Computed values

SrZnO2 (Pnma); r2SCAN+rVV10; theoretical density 5.65 g/cm^3; E_hull (compound itself excluded from the hull) -14 meV atom⁻¹; cohesive energy 4.69 eV/atom
La2Zn5Pb (Cmcm); r²SCAN; theoretical density 7.67 g/cm^3; E_hull (compound itself excluded from the hull) 8 meV atom⁻¹; cohesive energy 2.72 eV/atom; N(EF) 0.46 per eV per atom
MgBe2Te3 (Cmc2_1); r²SCAN; theoretical density 4.53 g/cm^3; E_hull (compound itself excluded from the hull) 34 meV atom⁻¹; cohesive energy 3.32 eV/atom
LaMnSi2 (Cmcm); r²SCAN; theoretical density 5.29 g/cm^3; E_hull (compound itself excluded from the hull) -2 meV atom⁻¹; cohesive energy 4.78 eV/atom; N(EF) 0.38 per eV per atom
CdBeS2 (I-42d); r²SCAN; theoretical density 4.04 g/cm^3; E_hull (compound itself excluded from the hull) 36 meV atom⁻¹; cohesive energy 3.67 eV/atom
GeSi3 (I-42d); r²SCAN; theoretical density 3.14 g/cm^3; E_hull (compound itself excluded from the hull) 6 meV atom⁻¹; cohesive energy 4.46 eV/atom
pyrochlore Sm2Sn2O7; r²SCAN; theoretical density 7.39 g/cm^3; E_hull (compound itself excluded from the hull) -111 meV atom⁻¹
CaRhBi2 (P4/nmm); r²SCAN; theoretical density 9.00 g/cm^3; E_hull (compound itself excluded from the hull) 30 meV atom⁻¹; cohesive energy 3.57 eV/atom; N(EF) 0.45 per eV per atom
SrNi5As3 (Cmcm); r²SCAN; theoretical density 7.51 g/cm^3; E_hull (compound itself excluded from the hull) -63 meV atom⁻¹; cohesive energy 4.28 eV/atom; N(EF) 0.51 per eV per atom
Sc10As3Te3 (P-62m); r²SCAN; theoretical density 5.22 g/cm^3; E_hull (compound itself excluded from the hull) 109 meV atom⁻¹; cohesive energy 4.53 eV/atom; N(EF) 0.49 per eV per atom
Na3Ca2Cl7 (Cmc2_1); r²SCAN; theoretical density 2.15 g/cm^3; E_hull (compound itself excluded from the hull) 22 meV atom⁻¹; cohesive energy 3.77 eV/atom
Y3Bi2Te (Immm); r2SCAN+rVV10; theoretical density 7.37 g/cm^3; E_hull (compound itself excluded from the hull) -1 meV atom⁻¹; cohesive energy 4.73 eV/atom; N(EF) 0.32 per eV per atom
TaW2 (P6_3/mmc); r²SCAN; theoretical density 17.56 g/cm^3; E_hull (compound itself excluded from the hull) 208 meV atom⁻¹; cohesive energy 7.87 eV/atom; N(EF) 0.73 per eV per atom
CuTi2O2(PO4)2 (P2_1/c); r2SCAN+U; theoretical density 3.59 g/cm^3; E_hull (compound itself excluded from the hull) -3 meV atom⁻¹ [expt.: density 3.71 g/cm³ (α, powder)]
Sc4Pb2C (I4/mmm); r²SCAN; theoretical density 6.66 g/cm^3; E_hull (compound itself excluded from the hull) -20 meV atom⁻¹; cohesive energy 4.96 eV/atom; N(EF) 0.08 per eV per atom
Sr5Mo2N7 (P-1); r²SCAN; theoretical density 4.84 g/cm^3; E_hull (compound itself excluded from the hull) -12 meV atom⁻¹; cohesive energy 4.95 eV/atom
Ba3SrZn2W2O12 (R3m); r²SCAN; theoretical density 7.49 g/cm^3; E_hull (compound itself excluded from the hull) 6 meV atom⁻¹; cohesive energy 5.74 eV/atom
HfBeBi (P4/nmm); r2SCAN+rVV10; theoretical density 10.89 g/cm^3; E_hull (compound itself excluded from the hull) 618 meV atom⁻¹; cohesive energy 4.04 eV/atom; N(EF) 0.49 per eV per atom
CaCoP2O7 (P-1); r2SCAN+U; theoretical density 3.64 g/cm^3
LuBiO3 (R3c); r2SCAN+rVV10; theoretical density 9.64 g/cm^3; E_hull (compound itself excluded from the hull) 41 meV atom⁻¹; cohesive energy 5.73 eV/atom
Zn4SeS3 (P-43m); r2SCAN+rVV10; theoretical density 4.51 g/cm^3; E_hull (compound itself excluded from the hull) 8 meV atom⁻¹; cohesive energy 3.26 eV/atom
AlSe (P6_3/mmc); r2SCAN+rVV10; theoretical density 3.52 g/cm^3; E_hull (compound itself excluded from the hull) 12 meV atom⁻¹; cohesive energy 4.04 eV/atom
CsPtHg3 (Pm-3m); r²SCAN; theoretical density 9.98 g/cm^3; E_hull (compound itself excluded from the hull) -58 meV atom⁻¹; cohesive energy 1.90 eV/atom; N(EF) 0.31 per eV per atom
Ba2Ti2O5 (P4/mmm); r²SCAN; theoretical density 5.78 g/cm^3; E_hull (compound itself excluded from the hull) 49 meV atom⁻¹; cohesive energy 6.21 eV/atom; N(EF) 0.19 per eV per atom